DFT results

hydroxylated α-cristobalite SiO2(101) (single silanols, 4.9 OH/nm²), surface O atom (bonded to H and Si, and to Hf of the adsorbate; level with the adsorbate-free surface's top heavy atom) beside the adsorbed product of the step O-HfCl3* + O → O-HfOCl2* + Cl (earlier: HfCl4 binds at O-H and loses Cl as HCl), surface concentration Γ = 0.61 nm⁻² / r2SCAN+rVV10 (remark: the product may have lower forms) / bond length O-H: 0.97 Å / bond length O-Si: 1.68 Å / bond length O-Hf (to the adsorbate): 2.29 Å